First-principles data

[mBEEF] ScIrGa2, (110) thin film, ≈8-Å-thick layer with the outermost Sc substituted by Mg, indices in the ordered crystal's lattice basis: work function Φ = 4.0 eV
[SOGGA] NiCuAl2(11-20) surface (R3m, #160), t_film = 4.1 Å: work function Φ = 4.3 eV
[HISS] Au4Zn(10-11) surface (R-3m, #166), t_film = 10.0 Å: work function Φ = 4.8 eV
[r²SCAN] Au2Ag12In5, (100) thin film, ≈13-Å-thick layer, indices in the ordered crystal's lattice basis: work function Φ = 4.3 eV